Computed values

Calculations on the gas-phase reaction Hf(N(CH3)2)3Cp + cyclo[OSiH2OSiH2] → Hf(OSiH2OSiH2(cyclo[CHCHCHCHCH]))(N(CH3)2)3 (second reactant: a molecular model of a siloxane ring of two Si; surface modeled: silica) with ωB97X-D3(BJ) yield a d(Hf-C) for the reacting bond of reactant 1 of 2.51 Å, a Mayer bond order (MBO) of the reactive Hf–C bond in the first reactant of 1.60, a Hirshfeld atomic charge on hafnium in reactant 1 of 0.63 e, a Si–O bond length (reacting bond, second reactant) of 1.68 Å, a Mayer bond index for the Si-O bond that reacts in the second reactant of 1.06 and a q(Si) (Hirshfeld, reacting atom of reactant 2) of 0.5 e.